With r²SCAN with HSE06 band edges, we obtain for interstitial O in Al7BN8 in Cm (an ordered alloy, in the growth that favours it most, with chemical potentials relative to the elements of -4.03 eV for O) (remark: a lower state may be missing; the host itself is unstable; the chemical potentials are unsure; not checked against measurements) a defect formation energy at the valence band maximum (q = -2) of 8.59 eV. Calculations on interstitial Al in C in Fd-3m (in the growth that favours it most, with chemical potentials relative to the elements of -0.47 eV for Al) with r²SCAN with HSE06 band edges (remark: a lower state may be missing; not checked against measurements) yield a defect formation energy at the valence band maximum (q = +1) of 16.00 eV and a defect formation energy at the valence band maximum (q = 0) of 18.15 eV. Calculations on copper at an interstitial site in rhombohedral BaTiO<sub>3</sub> (under the most favourable growth conditions for the dopant, Δμ_Cu = 0 eV relative to the elemental phase) with r²SCAN with HSE06 band edges (remark: a lower state may be missing; not checked against measurements) yield a defect formation energy at the valence band maximum (q = +3) of -2.62 eV, a defect formation energy at the valence band maximum (q = +2) of -1.23 eV, a defect formation energy at the valence band maximum (q = +1) of 1.36 eV and a defect formation energy with E<sub>F</sub> halfway between the VBM and CBM of 2.73 eV. With r²SCAN with HSE06 band edges, we obtain for a tungsten atom occupying a germanium lattice site in GeSi<sub>3</sub> in P-4m2 (ordered phase of the alloy, optimal growth conditions for incorporation, chemical potentials of -0.93 eV (W) and 0 eV (Ge) relative to their elemental references) (remark: the defect may not keep this charge in a larger cell; not checked against measurements) a defect formation energy at the valence band maximum (q = -2) of 6.60 eV. With r²SCAN with HSE06 band edges, we obtain for a carbon atom occupying an oxygen lattice site in monoclinic ZrO<sub>2</sub> (4e Wyckoff site, 3 Zr + 1 O neighbours, mean distance 2.21 Å, most favourable growth conditions, Δμ_C = 0 eV and Δμ_O = -4.62 eV relative to the elemental phases) (remark: an unsure finite-size correction; not checked against measurements) a defect formation energy at the valence band maximum (q = +6) of -11.37 eV, a defect formation energy at the valence band maximum (q = +5) of -8.56 eV and a defect formation energy at the valence band maximum (q = +4) of -6.87 eV. Calculations on a germanium atom occupying an indium lattice site in InP (under the most favourable growth conditions for the dopant, Δμ_Ge = -0.04 eV and Δμ_In = -0.71 eV relative to the elemental phases) with r²SCAN+rVV10 with HSE06 band edges + a hydrogenic model with r²SCAN's band mass (remark: not checked against measurements) yield a defect formation energy at the valence band maximum (q = 0) of 0.85 eV. Calculations on a barium atom occupying a hafnium lattice site in ferroelectric orthorhombic HfO<sub>2</sub> (under the most favourable growth conditions for the dopant, Δμ_Ba = -5.8 eV and Δμ_Hf = -9.15 eV relative to the elemental phases) with r²SCAN with HSE06 band edges (remark: not converged with the cell's size; not checked against measurements) yield a defect formation energy at the valence band maximum (q = 0) of 5.93 eV, a defect formation energy at the valence band maximum (q = -2) of 8.54 eV and a defect formation energy with E<sub>F</sub> halfway between the VBM and CBM of 2.46 eV. Calculations on Br on As's site in zinc-blende InAs in F-43m (in the growth that favours it most, with chemical potentials relative to the elements of -1.27 eV for Br and -0.52 eV for As) with r²SCAN+rVV10 with HSE06 band edges (remark: not checked against measurements) yield a defect formation energy at the valence band maximum (q = +2) of -0.07 eV and a defect formation energy with E<sub>F</sub> halfway between the VBM and CBM of 0.35 eV.